First-principles data

PBE0-D3(BJ) gives the gas-phase reaction W(NEt2)6 → W(NEt2)5 + NEt2 a W-N distance to the leaving ligand in the reactant of 2.047 Å, a total Wiberg-Mayer bond order to the leaving ligand of 0.85, a relaxed force constant of the bond that breaks of 245 N/m, a Bader charge on the leaving ligand in the reactant of -0.46 e and an electronic dissociation energy to unrelaxed fragments of 319 kJ/mol. PBE0-D3(BJ) predicts that the gas-phase reaction W(NEtMe)6 → W(NEtMe)5 + NEtMe has a W-N distance to the leaving ligand in the reactant of 2.031 Å, a total Wiberg-Mayer bond order to the leaving ligand of 0.86, a relaxed force constant of the bond that breaks of 270 N/m, a Bader charge on the leaving ligand in the reactant of -0.46 e and an electronic dissociation energy to unrelaxed fragments of 329 kJ/mol. PBE0-D3(BJ) predicts that the gas-phase reaction WOCl4(NHMe2) → WOCl4 + HNMe2 has a W-N distance to the leaving ligand in the reactant of 2.492 Å, a total Wiberg-Mayer bond order to the leaving ligand of 0.24, a relaxed force constant of the bond that breaks of 68 N/m, a Bader charge on the leaving ligand in the reactant of 0.09 e and an electronic dissociation energy to unrelaxed fragments of 133 kJ/mol. PBE0-D3(BJ) predicts that the gas-phase reaction WF5(NMe2) → WF5 + NMe2 has a W-N distance to the leaving ligand in the reactant of 1.920 Å, a total Wiberg-Mayer bond order to the leaving ligand of 1.10, a relaxed force constant of the bond that breaks of 439 N/m, a Bader charge on the leaving ligand in the reactant of -0.23 e and an electronic dissociation energy to unrelaxed fragments of 411 kJ/mol. PBE0-D3(BJ) predicts that the gas-phase reaction WCl5(py) → WCl5 + pyridine (py: pyridine) has a W-N distance to the leaving ligand in the reactant of 2.268 Å, a total Wiberg-Mayer bond order to the leaving ligand of 0.38, a relaxed force constant of the bond that breaks of 125 N/m, a Bader charge on the leaving ligand in the reactant of 0.14 e and an electronic dissociation energy to unrelaxed fragments of 184 kJ/mol. PBE0-D3(BJ) gives the gas-phase reaction WCp(CO)2(NO) → WCp(CO)2 + NO a W-N distance to the leaving ligand in the reactant of 1.808 Å, a total Wiberg-Mayer bond order to the leaving ligand of 1.54, a relaxed force constant of the bond that breaks of 588 N/m, a Bader charge on the leaving ligand in the reactant of -0.56 e and an electronic dissociation energy to unrelaxed fragments of 450 kJ/mol. PBE0-D3(BJ) gives the gas-phase reaction WOCl4(NH2Me) → WOCl4 + MeNH2 a W-N distance to the leaving ligand in the reactant of 2.428 Å, a total Wiberg-Mayer bond order to the leaving ligand of 0.26, a relaxed force constant of the bond that breaks of 82 N/m, a Bader charge on the leaving ligand in the reactant of 0.10 e and an electronic dissociation energy to unrelaxed fragments of 132 kJ/mol. PBE0-D3(BJ) predicts that the gas-phase reaction WO2(NMe2)2 → WO2(NMe2) + NMe2 has a W-N distance to the leaving ligand in the reactant of 1.936 Å, a total Wiberg-Mayer bond order to the leaving ligand of 0.94, a relaxed force constant of the bond that breaks of 415 N/m, a Bader charge on the leaving ligand in the reactant of -0.42 e and an electronic dissociation energy to unrelaxed fragments of 392 kJ/mol. PBE0-D3(BJ) predicts that the gas-phase reaction WCl2(NH2)4 → WCl2(NH2)3 + NH2 has a W-N distance to the leaving ligand in the reactant of 1.976 Å, a total Wiberg-Mayer bond order to the leaving ligand of 0.98, a relaxed force constant of the bond that breaks of 311 N/m, a Bader charge on the leaving ligand in the reactant of -0.42 e and an electronic dissociation energy to unrelaxed fragments of 365 kJ/mol. PBE0-D3(BJ) gives the gas-phase reaction WF6(NH2Me) → WF6 + MeNH2 a W-N distance to the leaving ligand in the reactant of 2.284 Å, a total Wiberg-Mayer bond order to the leaving ligand of 0.45, a relaxed force constant of the bond that breaks of 124 N/m, a Bader charge on the leaving ligand in the reactant of 0.24 e and an electronic dissociation energy to unrelaxed fragments of 179 kJ/mol. PBE0-D3(BJ) gives the gas-phase reaction WO2(NH2)2 → WO2(NH2) + NH2 a W-N distance to the leaving ligand in the reactant of 1.938 Å, a total Wiberg-Mayer bond order to the leaving ligand of 0.98, a relaxed force constant of the bond that breaks of 417 N/m, a Bader charge on the leaving ligand in the reactant of -0.47 e and an electronic dissociation energy to unrelaxed fragments of 444 kJ/mol.